{"formula": "isolated Mn adatom on W(110) under 3% biaxial tensile strain", "xc": "r2SCAN+rVV10", "remark": "this method missed its lab check on metal adatoms; functionals disagree on its spin", "energy change on adsorbing an isolated atom on the surface (negative if bound) [eV]": -3.610}
{"formula": "single aluminum atom on the (110) face of rhodium", "xc": "r2SCAN+rVV10", "remark": "this method missed its lab check on metal adatoms; the slab's magnetism may be an artefact", "energy change on adsorbing an isolated atom on the surface (negative if bound) [eV]": -5.436}
{"formula": "a single Cu adatom on monolayer WS2 under 3% of biaxial tension", "xc": "HSE06+D3(BJ)//r2SCAN+rVV10", "remark": "the same calculation in r2SCAN+rVV10 missed its lab check on metal adatoms", "energy change on adsorbing an isolated atom on the surface (negative if bound) [eV]": -1.250}
{"formula": "isolated Mo atom adsorbed on graphene at +3% biaxial strain", "xc": "rev-vdW-DF2", "remark": "the same calculation in r2SCAN+rVV10 missed its lab check on metal adatoms; functionals disagree on its spin", "energy change on adsorbing an isolated atom on the surface (negative if bound) [eV]": -0.932}
{"formula": "isolated Sb adatom on TiN(111) with O adsorbed at full coverage on the would-be N sites of the next layer", "xc": "RPBE", "remark": "not checked against measurements; an idealized termination", "energy change on adsorbing an isolated atom on the surface (negative if bound) [eV]": -0.228}
{"formula": "a single Ru adatom on Ir(111) with a quarter monolayer of O", "xc": "RPBE", "remark": "the same calculation in r2SCAN+rVV10 missed its lab check on metal adatoms; the adatom is metastable, as it's lower once it enters or rearranges the surface; the added element's arrangement is assumed", "energy change on adsorbing an isolated atom on the surface (negative if bound) [eV]": -5.280}
{"formula": "a single Ta adatom on bare ZrN(100)", "xc": "r2SCAN+rVV10", "remark": "this method missed its lab check on metal adatoms; the program warned about an electronic state", "energy change on adsorbing an isolated atom on the surface (negative if bound) [eV]": -4.715}
{"formula": "adsorbed Ge monomer on ML 1T-PtSe2", "xc": "r2SCAN+rVV10", "remark": "not checked against measurements", "energy change on adsorbing an isolated atom on the surface (negative if bound) [eV]": -2.315}
{"formula": "a single Mn adatom on bare InP(110)", "xc": "r2SCAN+rVV10", "remark": "this method missed its lab check on metal adatoms; the adatom is metastable, as it's lower once it enters or rearranges the surface", "energy change on adsorbing an isolated atom on the surface (negative if bound) [eV]": -2.500}
{"formula": "a single Bi adatom on Ta(100)", "xc": "DFT-PBEsol", "remark": "the same calculation in r2SCAN+rVV10 missed its lab check on metal adatoms", "energy change on adsorbing an isolated atom on the surface (negative if bound) [eV]": -5.200}
{"formula": "adsorbed Sn monomer on ML 1T-SnS2", "xc": "r2SCAN+rVV10", "remark": "this method missed its lab check on metal adatoms; may depend on the cell and k-mesh", "energy change on adsorbing an isolated atom on the surface (negative if bound) [eV]": -2.334}
{"formula": "single Cu adatom on the Al_0.75Sn_0.25 top layer of Al(111)", "xc": "r2SCAN+rVV10", "remark": "this method missed its lab check on metal adatoms; the adatom is metastable, as it's lower once it enters or rearranges the surface; the added element's arrangement is assumed", "energy change on adsorbing an isolated atom on the surface (negative if bound) [eV]": -3.347}
{"formula": "single yttrium atom on the (111) face of palladium", "xc": "r2SCAN+rVV10", "remark": "this method missed its lab check on metal adatoms; the slab's magnetism may be an artefact", "energy change on adsorbing an isolated atom on the surface (negative if bound) [eV]": -6.865}
{"formula": "single Cl adatom on monolayer MoTe2", "xc": "r2SCAN+rVV10", "remark": "not checked against measurements", "energy change on adsorbing an isolated atom on the surface (negative if bound) [eV]": -1.389}
{"formula": "Mo/Au(111) (single adatom, 1.5% biaxial compression)", "xc": "r2SCAN+rVV10", "remark": "this method missed its lab check on metal adatoms; the adatom is metastable, as it's lower once it enters or rearranges the surface", "energy change on adsorbing an isolated atom on the surface (negative if bound) [eV]": -2.474}
{"formula": "single fluorine atom on the (111) face of platinum", "xc": "r2SCAN+rVV10", "remark": "not checked against measurements; the program warned about an electronic state", "energy change on adsorbing an isolated atom on the surface (negative if bound) [eV]": -2.954}
{"formula": "single indium atom on the (100) face of nickel", "xc": "RPBE", "remark": "the same calculation in r2SCAN+rVV10 missed its lab check on metal adatoms", "energy change on adsorbing an isolated atom on the surface (negative if bound) [eV]": -2.835}
{"formula": "a single Hf adatom on Nb(110)", "xc": "r2SCAN+rVV10", "remark": "this method missed its lab check on metal adatoms", "energy change on adsorbing an isolated atom on the surface (negative if bound) [eV]": -5.622}
{"formula": "single adsorbed rhodium atom on a pseudomorphic rhodium double layer supported on Cu(111)", "xc": "r2SCAN+rVV10", "remark": "this method missed its lab check on metal adatoms; the adatom is partly embedded, or the surface buckles under it; the slab's magnetism may be an artefact; the added element's arrangement is assumed", "energy change on adsorbing an isolated atom on the surface (negative if bound) [eV]": -5.495}
{"formula": "adsorbed Ir monomer on ML 1T-HfS2", "xc": "DFT-PBEsol", "remark": "the same calculation in r2SCAN+rVV10 missed its lab check on metal adatoms", "energy change on adsorbing an isolated atom on the surface (negative if bound) [eV]": -6.152}
{"formula": "W single adatom on one-layer WSe2, 1.5% biaxial stretch", "xc": "DFT-PBEsol", "remark": "the same calculation in r2SCAN+rVV10 missed its lab check on metal adatoms; a closer site of lower spin may have been missed; the adatom is metastable, as it's lower once it enters or rearranges the surface", "energy change on adsorbing an isolated atom on the surface (negative if bound) [eV]": -1.626}
{"formula": "single Re adatom on uncoated AlN(10-10)", "xc": "HSE06+D3(BJ)//r2SCAN+rVV10", "remark": "the same calculation in r2SCAN+rVV10 missed its lab check on metal adatoms; functionals disagree on its spin", "energy change on adsorbing an isolated atom on the surface (negative if bound) [eV]": -2.537}
{"formula": "single Si adatom on uncoated TaC(100)", "xc": "RPBE", "remark": "not checked against measurements", "energy change on adsorbing an isolated atom on the surface (negative if bound) [eV]": -4.048}
{"formula": "single iridium atom on the (110) face of silver", "xc": "r2SCAN+rVV10", "remark": "this method missed its lab check on metal adatoms; the adatom is metastable, as it's lower once it enters or rearranges the surface; functionals disagree on its spin", "energy change on adsorbing an isolated atom on the surface (negative if bound) [eV]": -4.433}